Computed values

Re [P63/mmc], dissolved Ir / optB86b-vdW on r2SCAN geometries (remark: the same calculation in r2SCAN missed its lab check on differences between solutes) / equilibrium activation energy of diffusion by vacancies, from its most stable site 5.63 eV